Calculated properties

Q: What does r2SCAN+rVV10 give for NaCuHfSe3 [Cmcm]?
A: The calculated Kane energy of the transition across the least direct gap is 0.40 eV.

Task: estimate the DFT-r2SCAN result for CaGa2SbH2 [P1].
Answer: calculated Kane energy of the transition across the least direct gap 7.31 eV and calculated height of the onset of absorption above the band gap 0.30 eV

Q: What does r2SCAN+rVV10 give for Sr2PbO4-type cadmium stannate?
A: The calculated Kane energy of the transition across the least direct gap is 0.00 eV.

Q: What does r2SCAN+rVV10 give for K3Au3BiSb [R3m]?
A: The calculated Kane energy of the transition across the least direct gap is 4.89 eV and the calculated height of the onset of absorption above the band gap is 0.02 eV.

Task: estimate the DFT-r2SCAN result for Li2Zn3SiAs4 [I-42m].
Answer: calculated Kane energy of the transition across the least direct gap 7.15 eV and calculated height of the onset of absorption above the band gap 0.11 eV

Task: estimate the r2SCAN+D4 result for GaTeCl [Pmn21].
Answer: calculated Kane energy of the transition across the least direct gap 0.85 eV

Q: What does r2SCAN+rVV10 give for SiICl [C2/m]?
A: The calculated Kane energy of the transition across the least direct gap is 0.67 eV.

Q: What does DFT-r2SCAN give for GeSiHI [P3m1]?
A: The calculated Kane energy of the transition across the least direct gap is 4.34 eV and the calculated height of the onset of absorption above the band gap is 0.02 eV.

Q: What does r2SCAN+rVV10 give for bismuth sulfoiodide [Pmmn]?
A: The calculated Kane energy of the transition across the least direct gap is 1.62 eV and the calculated height of the onset of absorption above the band gap is 0.11 eV.

Task: estimate the DFT-r2SCAN result for NbOBrCl [C2/c] (gap: HSE06, wavelength: 496, thickness: 500).
Answer: calculated Kane energy of the transition across the least direct gap 0.03 eV

Q: What does DFT-r2SCAN give for NaBaP [P-62m]?
A: The calculated Kane energy of the transition across the least direct gap is 0.75 eV.

Q: What does r2SCAN+rVV10 give for NaBaAs [P-62m]?
A: The calculated Kane energy of the transition across the least direct gap is 0.30 eV.

Q: What does r2SCAN+rVV10 give for sodium antimonite [C2/c]?
A: The calculated Kane energy of the transition across the least direct gap is 0.00 eV.

Q: What does DFT-r2SCAN give for CaMgGe [P4/nmm] (gap: HSE06, wavelength: 1064, thickness: 500)?
A: The calculated Kane energy of the transition across the least direct gap is 0.00 eV.

Task: estimate the r2SCAN+rVV10 result for SbSeI [Pnma].
Answer: calculated Kane energy of the transition across the least direct gap 0.55 eV and calculated height of the onset of absorption above the band gap 0.11 eV

Task: estimate the DFT-r2SCAN result for Cs2CuAs [Cmcm] (gap: HSE06, wavelength: 589, thickness: 500).
Answer: calculated Kane energy of the transition across the least direct gap 0.27 eV